Q: What does DFT-PBE give for a substitutional aluminum atom (Al_Cu) in face-centered cubic copper (substituted fraction x = 1/27) (remark: doubtful)?
A: The density of states within about 0.4 eV of the Fermi level is 0.336 states/eV per atom.

Task: estimate the DFT-PBE result for Ta substituting for V in a sheet of VTeSe (25% Ta).
Answer: density of states within about 0.4 eV of the Fermi level 0.477 states/eV per atom, spin polarisation near the Fermi level -13.89 %, net spin moment of the cell 3.582 μB and largest spin moment on one atom 0.923 μB

Q: What does vdW-DF2 give for SnTa3S6 [P63/mcm, No. 193]?
A: The density of states within about 0.4 eV of the Fermi level is 0.268 states/eV per atom.

Task: estimate the DFT-PBE result for a neutral Ge vacancy (site 2 of 7) in PbGe7 [P3m1] (32-atom cell) (remark: doubtful).
Answer: density of states within about 0.4 eV of the Fermi level 0.245 states/eV per atom